{"formula": "Co2NBr", "sg": "P3m1, No. 156", "xc": "DFT-PBE", "remark": "doubtful", "net magnetic moment μ [μB per atom]": 0.24}
{"formula": "WTi2ReS8", "sg": "P-6m2, No. 187", "case": "under biaxial strain of +0.8% in the (0001) plane", "xc": "DFT-PBE", "net magnetic moment μ [μB per atom]": 0.03}